DFT results

1. Al₃Y (P6₃/mmc, hexagonal), interstitial O paired with a vacancy on the Al sublattice, in a hole beside the vacant site: LAK + defect scattering theory (remark: not checked against measurements) Δρ0,avg/c in the dilute limit 62.0 μΩ cm per at.%
2. a single W adatom on Zr(0001): PBEsol (remark: functionals disagree on its spin) adatom–surface-atom exchange energy -1.653 eV
3. Ge, substitutional In impurity paired with a substitutional In impurity, net spin 0 μB at charge 0 and 1 μB at charge -1: HSE06 + one-dimensional multiphonon theory (remark: the pair isn't bound at some charges; from an extrapolated curve; other routes probably dominate; such values missed their lab check badly, and real capture can be far faster) direct non-radiative multiphonon capture cross-section for electrons at 300 K, defect initially in charge state 0 1.9e-17 cm², direct non-radiative multiphonon capture cross-section for electrons at 150 K, defect initially in charge state 0 8.1e-19 cm², direct non-radiative multiphonon capture cross-section for electrons at 450 K, defect initially in charge state 0 6.5e-17 cm², nonradiative electron capture coefficient at 300 K, direct multiphonon emission, for a center initially in charge state 0 4.8e-10 cm³/s, local Arrhenius activation energy of the electron-capture cross-section σn at about 300 K, trap charge 0 before capture 0.10 eV
4. a bilayer of GaSe-type GaInS2 (S-Ga-In-S from the bottom) on SnSe2 in AbC AccA stacking, sites lettered from the bottom, anions in capitals, strained to a common lattice: r²SCAN+rVV10 (remark: not checked against measurements) distance from the top atomic plane of the lower layer to the bottom atomic plane of the upper layer 3.189 Å, potential step (top vacuum minus bottom vacuum) -323.6 mV, interlayer shear mode (SM) frequency for rigid layers 14.0 cm⁻¹, rigid-layer LBM frequency 27.2 cm⁻¹, sheet density of electrons donated by the lower layer to the upper layer -0.91 ×10¹² cm⁻²
5. hydroxylated α-Al2O3(0001), with 15.3 bridging OH per nm², reaction O-AlMeCl* + N2O → O-AlCl(OMe)* + N2 (oxidant's insertion; following O-H* + AlMe2Cl → O-AlMeCl* + CH4; the grafted Al is bonded to one O and two OH of the surface), 1.37 nm² cell: r²SCAN+rVV10 (remark: not checked against measurements) E_act (adsorbed reactants → TS) 1.61 eV, barrier height measured from the separated reactants 1.23 eV, E(TS) − E(adsorbed products) 4.89 eV, overall barrier height including desorption, max(Ej − Ei) over all states i and later states j 1.61 eV
6. gas-phase ion-pair formation e⁻ + Sc(NMe2)3 → Sc(NMe2)2⁺ + NMe2⁻ + e⁻: B2GP-PLYP-D3(BJ)//ωB97X-D3(BJ) (remark: not checked against measurements) 0 K thermochemical limit for the reaction 8.63 eV
7. CO-precovered Mo(321) (7.2 CO per nm²) with adsorbed MoCl₄, 1.11 nm² cell: RPBE//rev-vdW-DF2 (remark: the same calculation in rev-vdW-DF2 missed its lab check on clean surfaces; the layer rearranges into a higher form than its reference, and a lower one may exist; an adsorbed state may be short-lived; it may split as it lands) change in E_ads with respect to the pristine surface (positive = less strongly bound) 2.69 eV
8. Si(100)-(2×1), with one Cl on each dimer atom, one impact of a neutral 5 eV H atom, incident along the normal, aimed at a point 0.1 Å from the highest Si atom, on a line that passes 0.75 Å from Cl 1.9 Å above the top and 0.10 Å from Si at the top, slab at 0 K, at the moment of the greatest force on the projectile: r²SCAN+rVV10 on r²SCAN geometries (remark: not checked against measurements; one trajectory, not a mean) potential energy relative to the slab at rest and the projectile at infinity 3.91 eV